Computed values

ThNi<sub>4</sub>Cd (F-43m, No. 216) | r²SCAN | reflectance at 450 nm 46 % | reflectance at 550 nm 50 % | reflectance at 633 nm 55 % | reflectance at 650 nm 56 %